parallel bilayer of CdI2-type ZnI2 sliding from AbC AbC to AbC BcA stacking, sites lettered from the bottom, anions in capitals
functional: r2SCAN+rVV10
lattice constant (fixed at the lone layer's): 4.033 Å

bilayer of H-MoSTe (S-Mo-Te from the bottom) on H-MoSTe (Te-Mo-S from the bottom) sliding from AbA BcB to AbA CaC stacking, sites lettered from the bottom, anions in capitals
functional: rev-vdW-DF2
remark: not checked against measurements
lattice constant (fixed at the lone layer's): 3.342 Å
change in the electrostatic potential step (vacuum above minus below): 181.4 mV
switchable 2D polarization (half the magnitude of the change in the vertical dipole per area): 0.803 pC/m
2D elastic constant C11 of one layer: 110.9 N/m
2D elastic constant C12 of one layer: 23.5 N/m